First-principles data

## Si in No. 227, As_Si at the 90° Shockley partial, Burgers vector 1/6⟨112⟩, line along ⟨110⟩, glide plane (111), core structure: glide set, with the single-period reconstruction, one defect per 15.4 Å of line
r2SCAN meta-GGA results
remark: this method missed its lab check
binding energy to the dislocation in charge state +1 (positive = attractive): 0.15 eV

## SiO2/4H-SiC (polar faces), C atom (bonded to 1 H at 1.08 Å and 3 Si at 1.86 to 1.87 Å; bonded to the added H; 3.9 Å into the 4H-SiC from the interface at the Si face (0001) of 4H-SiC) at a Si vacancy with added 3 H (charge 0; spin moment 1 μB; 3.1 Å into the 4H-SiC from the interface at the Si face (0001) of 4H-SiC) in a stack
PBEsol ΔSCF on HSE06 geometries results
remark: atoms' shifts narrowly missed their lab check; one small model of the interface
C 1s core-level shift in the initial-state approximation, with respect to the same atom in the absence of the defect: -0.26 eV
final-state term of ΔE_B(C 1s) relative to the same atom in the defect-free model: 0.24 eV